DFT results

At the HSE06 level, Pd3In(0001) surface in P63/mmc (t_film = 11.3 Å) (remark: doubtful) shows a DOS within ~0.2 eV of EF of 0.286 states/eV per atom.

According to r²SCAN, Ta5Cu(110) surface in C2/m (t_film = 6.4 Å) has a DOS within ~0.2 eV of EF of 0.942 states/eV per atom.

At the HISS level, WPd5Cu4(110) surface in P4/mmm (t_film = 5.9 Å) (remark: doubtful) shows a DOS within ~0.2 eV of EF of 0.246 states/eV per atom.

At the SG4 level, Mg4IrPtAl2(11-20) surface in P-6m2 (t_film = 10.8 Å) shows a DOS within ~0.2 eV of EF of 0.544 states/eV per atom.

According to HSEsol, the (101) surface of Rh3Si in I4/mcm (8.6 Å film) has a DOS within ~0.2 eV of EF of 0.530 states/eV per atom.

According to HSE06, Hf2CoGe2(100) surface in P4/mbm (t_film = 6.2 Å) has a DOS within ~0.2 eV of EF of 0.782 states/eV per atom.

At the HSE06 level, Fe2Co2Ge in R-3m shows a DOS within ~0.2 eV of EF of 0.305 states/eV per atom, a spin polarization around the Fermi energy of -33.79 % and a maximum site-projected spin moment of 3.120 μB.

According to SCAN+rVV10, Ti4Ru5Si in P4/mmm has a DOS within ~0.2 eV of EF of 0.155 states/eV per atom.

According to HSE06, TiV6Mn2 in C2/m has a DOS within ~0.2 eV of EF of 0.642 states/eV per atom.

According to PBEsol, the (100) surface of Ti5WGe2Si2 in Cmmm (7.1 Å film) has a DOS within ~0.2 eV of EF of 0.987 states/eV per atom.

At the TM level, SnSeTe(110) surface in C2/m (t_film = 15.1 Å) shows a DOS within ~0.2 eV of EF of 0.350 states/eV per atom.

At the r²SCAN level, TaIr2(101) surface in I41/amd (t_film = 7.7 Å) shows a DOS within ~0.2 eV of EF of 0.681 states/eV per atom.

According to WC, AuInBi(11-20) surface in P3m1 (t_film = 9.4 Å) (remark: doubtful) has a DOS within ~0.2 eV of EF of 0.407 states/eV per atom.

At the HSE06 level, the (010) surface of Ti4TaRu in C2/m (6.7 Å film) shows a DOS within ~0.2 eV of EF of 0.725 states/eV per atom.

According to HSE06, NiAl2(100) surface in I4/mmm (t_film = 8.0 Å) has a DOS within ~0.2 eV of EF of 0.483 states/eV per atom.

At the PBEsol level, a (100)-oriented film of LaBi3 (t_film ≈ 9 Å, surface ∥ parent {110}_tet, Pb replacing the outermost Bi) (remark: doubtful) shows a DOS within ~0.2 eV of EF of 0.697 states/eV per atom.

According to HSE12s+SOC, a (100)-oriented film of Ta2WMn (approximately 9 Å thick, {110} in cubic notation) has a DOS within ~0.2 eV of EF of 0.588 states/eV per atom.

At the LDA level, layered perovskite distrontium ruthenate(001) surface in I4/mmm (t_film = 6.3 Å) shows a DOS within ~0.2 eV of EF of 0.489 states/eV per atom.

At the r²SCAN level, Y4RuCu3(110) surface in P4/mmm (t_film = 12.0 Å) shows a DOS within ~0.2 eV of EF of 0.823 states/eV per atom.

At the r²SCAN+SOC level, VWMoRu(110) surface in F-43m (t_film = 6.5 Å) shows a DOS within ~0.2 eV of EF of 0.965 states/eV per atom.

According to PBEsol, the (110) surface of Co2ZnSi in Fm-3m (5.9 Å film) has a DOS within ~0.2 eV of EF of 0.891 states/eV per atom.

According to rVV10, PuCoC2 in Amm2 has a DOS within ~0.2 eV of EF of 1.461 states/eV per atom, an average vF of 0.894 10⁵ m/s, a spin polarization around the Fermi energy of 89.30 % and a maximum site-projected spin moment of 4.542 μB.

At the MGGAC level, NiTi martensite(100) surface (t_film = 8.4 Å) shows a DOS within ~0.2 eV of EF of 0.798 states/eV per atom.

At the TM level, HfMoSi4(110) surface in P4/mmm (t_film = 6.8 Å) shows a DOS within ~0.2 eV of EF of 0.639 states/eV per atom.

According to HSEsol+SOC, HfNbAg in P4/nmm has a DOS within ~0.2 eV of EF of 0.644 states/eV per atom.

According to HSE12, Mg3LaY2Ir3(010) surface in Amm2 (t_film = 12.5 Å) has a DOS within ~0.2 eV of EF of 0.326 states/eV per atom.

According to SG4, HfAg3(100) surface in P4/nmm (t_film = 4.8 Å) has a DOS within ~0.2 eV of EF of 0.587 states/eV per atom.

According to LDA, LiSrZnF6(11-20) surface in P312 (t_film = 5.1 Å) has a DOS within ~0.2 eV of EF of 1.138 states/eV per atom.

According to r²SCAN, WIr in P4/mmm has a DOS within ~0.2 eV of EF of 0.396 states/eV per atom and an average vF of 8.431 10⁵ m/s.

According to LDA, a (001)-oriented film of HfVO4 (thickness ≈ 10 Å, indexed as {110} in the underlying tetragonal cell) has a DOS within ~0.2 eV of EF of 0.368 states/eV per atom, a spin polarization around the Fermi energy of 99.85 % and a maximum site-projected spin moment of 1.233 μB.

At the r²SCAN level, In2VO5(010) surface in Cmcm (t_film = 10.7 Å) shows a DOS within ~0.2 eV of EF of 0.112 states/eV per atom, a spin polarization around the Fermi energy of 88.52 % and a maximum site-projected spin moment of 1.274 μB.

According to r²SCAN, SrMgIn3(100) surface in I-4m2 (t_film = 9.3 Å) (remark: doubtful) has a DOS within ~0.2 eV of EF of 0.418 states/eV per atom.